Simulation summary

Calculations on N on O's site next to interstitial H in HfO2 [Pca21] (charge +1, spin 1/2, on the O site with 3 Hf at a mean 2.10 Å, about C1 symmetry, nucleus: O with 4 Hf at 2.12 to 2.31 Å, 2.56 Å from the atom with the most spin) with PBEsol on HSE06 geometries (remark: this charge is never the stable one; the electron may be partly the host's own) yield an isotropic ¹⁷O hyperfine coupling a of -6.19 MHz, an axial ¹⁷O hyperfine coupling b (A∥ = a + 2b) of -6.26 MHz, a quadrupole coupling eQVzz/h of ¹⁷O of -0.90 MHz and a net spin on the atom (in its Voronoi cell) of 0.038 electrons.
Calculations on a Rh-on-Zr substitution in m-ZrO2 (charge -2, spin 1/2, about C1 symmetry, nucleus: O with 2 Zr at 1.98 to 2.00 Å and 1 Rh at 2.19 Å, 2.19 Å from the atom with the most spin) with PBEsol on HSE06 geometries (remark: this charge is never the stable one) yield an isotropic ¹⁷O hyperfine coupling a of -51.6 MHz, an axial ¹⁷O hyperfine coupling b (A∥ = a + 2b) of -15.4 MHz, a quadrupole coupling eQVzz/h of ¹⁷O of -2.23 MHz and a net spin on the atom (in its Voronoi cell) of 0.099 electrons.